First-principles data

mBJ run on Hf2SnN4 (space group Cmcm, No. 63) (remark: doubtful) finished: conduction-band effective mass = 0.84 m_e
LDA run on CuAg3Al4O8 (space group R-3m, No. 166) finished: conduction-band effective mass = 0.54 m_e
LDA run on RbAgS3 (space group C2/c, No. 15) finished: conduction-band effective mass = 0.54 m_e
MS-B86bl run on VH4O2I2 (space group C2/m, No. 12) (remark: doubtful) finished: conduction-band effective mass = 1.44 m_e
LDA run on CsLiHgSe2 (space group I-4m2, No. 119) finished: conduction-band effective mass = 0.13 m_e
HSE06+D3(BJ) run on ZrSnS4 (space group C2/m, No. 12), isolated sheet, 1 layer finished: conduction-band effective mass = 0.84 m_e
r²SCAN run on Pb4SnS4Se (space group Cm, No. 8) (remark: doubtful) finished: conduction-band effective mass = 0.16 m_e
TM run on PbGe3O8 (space group P2, No. 3) (remark: doubtful: the cell isn't fully relaxed) finished: conduction-band effective mass = 0.15 m_e
GLLB-SC run on Cd3ZnS3Se (space group Pmm2) finished: conduction-band effective mass = 0.15 m_e
LDA run on CaMgAgGaSe4 (space group I-4, No. 82) finished: conduction-band effective mass = 0.15 m_e
GGA-PBEsol run on Li3AgHg2Si2Se8 (space group P1, No. 1) finished: conduction-band effective mass = 0.17 m_e
TPSS run on Mg6S5Te (space group C222, No. 21) finished: conduction-band effective mass = 0.30 m_e
r2SCAN+rVV10 run on FeOCl-type ZrNCl, isolated sheet, 1 layer finished: conduction-band effective mass = 0.37 m_e
GGA-PBEsol run on ordered Ga0.8Al0.2As (space group Cm, No. 8) finished: conduction-band effective mass = 0.04 m_e
PBEsol+D3(BJ) run on KNa2GaH6 (space group Fm-3m, No. 225) finished: conduction-band effective mass = 0.34 m_e
mBJ run on CaAg2SiS4 (space group I222) finished: conduction-band effective mass = 0.38 m_e
rev-vdW-DF2 run on PbSnTe2 (space group Amm2), sheet, 1 layer finished: conduction-band effective mass = 0.10 m_e
r²SCAN run on Ag4SiSe4 (space group Cm, No. 8) finished: conduction-band effective mass = 0.24 m_e
vdW-DF-cx run on PbO (space group P63mc, No. 186), isolated sheet, 2 layers finished: conduction-band effective mass = 0.61 m_e
LDA run on SnPb2O4 (space group P1, No. 1) finished: conduction-band effective mass = 1.04 m_e
r2SCAN+D3(BJ) run on ordered Al0.5Ga0.5Se (space group Cm, No. 8) (remark: doubtful) finished: conduction-band effective mass = 0.44 m_e
TASK run on Fr2NaAgS2 (space group C2/m) finished: conduction-band effective mass = 0.44 m_e
HSE run on NaAuBr2 (space group R-3m, No. 166) finished: conduction-band effective mass = 0.44 m_e
rev-vdW-DF2 run on CrGaSe3 (space group Cmc21, No. 36) finished: conduction-band effective mass = 0.73 m_e
r²SCAN run on Ca3V2O8 (space group C2/m, No. 12) finished: conduction-band effective mass = 2.12 m_e
GGA-PBEsol run on InGaAl4As6 (space group Cm, No. 8) finished: conduction-band effective mass = 0.08 m_e
r²SCAN run on MgZnPbMnO6 (space group R3, No. 146) finished: conduction-band effective mass = 0.86 m_e
TASK run on Hf3TiS4Se4 (space group Pm) (remark: doubtful) finished: conduction-band effective mass = 0.77 m_e
GGA-PBEsol run on RbK2Ag3C6 (space group C2/m) finished: conduction-band effective mass = 0.58 m_e
r²SCAN run on Na2LaSbTe2S2 (space group P2/m, No. 10) (remark: doubtful) finished: conduction-band effective mass = 0.24 m_e
r²SCAN run on Cu2HfS3 (space group P21/m) (remark: doubtful) finished: conduction-band effective mass = 0.99 m_e
GGA-PBEsol run on Pb4SnTe5 (space group Immm, No. 71) (remark: doubtful) finished: conduction-band effective mass = 0.12 m_e